Calculated properties

Compound, System, Method, Remark, Result
the reaction SiH(CH3)3* → SiH(CH3)2* + CH3* on Mo(110) precovered with 10.7 O per nm², 1.12 nm² cell, harmonic transition-state theory on optB88-vdW//rev-vdW-DF2, "the same calculation in rev-vdW-DF2 missed its lab check on clean surfaces' barriers; the layer has a lower arrangement that the search missed; a lower path, on which other bonds change too, may exist; may be too fast, as any rise to the separated fragments isn't counted; further bonds break past the saddle", "base-10 logarithm of the forward reaction rate constant in s⁻¹ at 200 °C -8.6; base-10 logarithm of the forward reaction rate constant in s⁻¹ at 300 °C -5.1; base-10 logarithm of the forward reaction rate constant in s⁻¹ at 400 °C -2.6; log10(reaction probability per collision from the gas) at 300 °C, site blocking by the layer ignored -10.6"
surface reaction Rh(CH3C(O)CHC(CH2)O)(CO)2* = Rh(CO)2* + CH3C(O)CHC(CH2)O* at Rh(100), -, harmonic transition-state theory on optB88-vdW//rev-vdW-DF2, the same calculation in rev-vdW-DF2 missed its lab check on barriers, "base-10 logarithm of the forward reaction rate constant in s⁻¹ at 200 °C 8.9; base-10 logarithm of the forward reaction rate constant in s⁻¹ at 300 °C 9.7; base-10 logarithm of the forward reaction rate constant in s⁻¹ at 400 °C 10.2; log10 k_b (s⁻¹ per site, unit coverages) at 300 °C 8.6"
RuCl4(ads) → RuCl3(ads) + Cl(ads) on Ru(0001) at an Al precoverage of 13.8 nm⁻², supercell area of 1.02 nm², harmonic transition-state theory on r2SCAN+rVV10//rev-vdW-DF2, "the same calculation in rev-vdW-DF2 missed its lab check on clean surfaces' barriers; may be too fast, as any rise to the separated fragments isn't counted; may be bound too weakly, as this method favours another spin; further bonds break past the saddle", base-10 logarithm of the forward reaction rate constant in s⁻¹ at 200 °C 8.3; base-10 logarithm of the forward reaction rate constant in s⁻¹ at 300 °C 9.1; base-10 logarithm of the forward reaction rate constant in s⁻¹ at 400 °C 9.8; log10 of the reactive sticking coefficient at 300 °C 0.0